Calculated properties

According to GGA-PBEsol, zinc-blende SnC (F-43m) has a volume per atom of 16 Å3/atom. At the GGA-PBE level, Cu3 Ni1 (Pmmm) shows a volume per atom of 12 Å3/atom. According to optB88-vdW, a (001) thin film of C1 Ta1 (about 11 Å thick, with Hf for the outermost Ta) has a density of states within about 0.2 eV of the Fermi energy of 0.314 states/eV per atom. According to MS2, Si-site Sb in alpha-cristobalite SiO2 (12.5% Sb) has a total magnetic moment per cell of 1 μB and a highest spin moment of any atom of 0.224 μB. At the PBE0 level, Al1 In1 N2 (Pmn21) shows a computed electronic band gap of 2.7 eV. In the lab, Al0.5In0.5N (alloy, wurtzite, P63mc) shows an optical gap of 2.56 eV (film, sputtered on sapphire, degenerate n-type 10^20-10^21 cm-3, Burstein-Moss shifted). According to GFN1-xTB (tight binding), Si-site P in Ge3 Si1 (C2/m) (under +1% of biaxial strain in the (11-20) plane, 1 in 8) has a computed energy separation between the highest filled and lowest empty states of 0.000 eV. According to r²SCAN, Al1 As6 Ga6 In1 P2 (Cm) (remark: doubtful: it includes the strain energy of another functional's geometry) has a formation energy of -0.5 eV per atom. At the PBE+D3(BJ) level, a sheet of Sb2Se3 (Pnma) (2 layers) shows a cleavage energy of 0.6 J/m². According to PW91, a neutral H interstitial in matlockite-type BaFCl (P4/nmm) (24-atom cell) has a computed largest energy gap near the Fermi level of 2.003 eV and a computed energy separation between the highest filled and lowest empty states of 2.003 eV. According to r²SCAN, neutral Te on the Sb site in a sheet of Sb1 Sc1 Se1 Te2 (35-atom cell, from the pure elements) has a formation enthalpy of 1.3 eV. According to GGA-PBEsol, a (010) slab of alpha-PbF2 (Pnma) (5.8 Å film) has a computed electronic band gap of 4.4 eV. Experiment gives bulk PbF2 (CaF2 type, Fm-3m) a band gap of 5.0 eV (approximate). According to GGA-PBE, a (110) slab of Ge2 Hf1 Si2 Ti1 (F222) (6.6 Å film) has a surface formation energy of 1.5 J/m². According to GGA-PBE, a neutral Se vacancy in Cs5AgSe3 (P31m) (27-atom cell, from the pure elements) has a formation enthalpy of 2.5 eV. According to GGA-PBEsol, the (100) surface of Pb3SSe2 (Immm) (4.3 Å film) has a mean distance to the closest neighbouring atom of 2.748 angstrom, a slab thickness between the outermost nuclei of 1.998 angstrom and a separation of the closest pair of atoms of 2.691 angstrom. According to GGA-PBE, Mn6AlGaC2 (Fm-3m) has a total magnetic moment per atom of 0.8 μ_B/atom. At the GGA-PBEsol level, Ge4 N8 Si1 Sn1 (Pm) shows an effective mass of electrons of 0.26 m_0. At the GGA-PBEsol level, a (110) slab of Au1 Co1 Fe2 (Pmmm) (8.5 Å film) shows a total magnetic moment per atom of 1.8 μ_B/atom. According to r²SCAN, a (010) slab of Ge1 Nb1 Si1 Ti1 (Cm) (3.6 Å film) has a density of states within about 0.2 eV of the Fermi energy of 0.649 states/eV per atom. At the LDA level, a (101) slab of B1 Co2 (I4/mcm) (8.1 Å film) shows a computed electronic band gap of 0.0 eV. Experiment gives bulk B1 Co2 (I4/mcm) a band gap of 0 eV (a metal, no gap). At the GGA-PBEsol level, B-site Zn in w-BN (1 in 18) (remark: doubtful) shows a total magnetic moment per cell of 0.315 μB and a highest spin moment of any atom of 0.044 μB. According to rev-vdW-DF2, Mo3 Se4 Te4 W1 (P-6m2) has a formation energy of -0.4 eV per atom. According to GGA-PBE, a neutral Se interstitial in Ba3SSe2 (P-6m2) (36-atom cell) has a maximum atomic displacement in the host lattice of 1.317 angstrom. According to PBE+D4, Bi2 Ga1 In1 (P-4m2) (remark: doubtful: the k-mesh, or the interpolation on it, may be too coarse) has a density of states within about 0.2 eV of the Fermi energy of 0.274 states/eV per atom. According to SevenNet-l3i5 (machine-learned potential), Au1 In1 O2 (R-3m) has a volume per atom of 15 Å3/atom. According to GGA-PBEsol, F4 K1 Y1 (R-3m) has an effective mass of electrons of 0.56 m_0. At the PW91 level, the neutral Co self-interstitial in Co1 Ni3 Si8 (Pm-3m) (24-atom cell, from the pure elements) shows a formation enthalpy of 0.2 eV. According to RPBE, a (0001) slab of corundum-type V2O3 (9.6 Å film) has a density of states within about 0.2 eV of the Fermi energy of 0.504 states/eV per atom, a spin polarization around the Fermi energy of 82.91 % and a highest spin moment of any atom of 1.725 μB. According to PET-OMat-S (machine-learned potential), the (001) surface of HfZrN2 (Pmmn) (11.0 Å film) has a surface formation energy of 1.5 J/m². According to MEAM (force field), the (110) surface of CoAl6 (Immm) (11.3 Å film) has a surface formation energy of 0.8 J/m². At the r²SCAN level, Ge5 Si4 Sn1 (Cm) shows a computed largest energy gap near the Fermi level of 0.475 eV and a computed energy separation between the highest filled and lowest empty states of 0.475 eV. According to PET-OMat-S (machine-learned potential), a neutral Si vacancy in beta-Si3N4 (42-atom cell, N-rich) has a formation enthalpy of 8.6 eV. At the PBE+D3 level, a neutral Bi vacancy (site 1 of 3) in BiSbTe2 (P3m1) (36-atom cell) (remark: doubtful) shows a total magnetic moment per cell of 0.005 μB and a highest spin moment of any atom of 0.001 μB.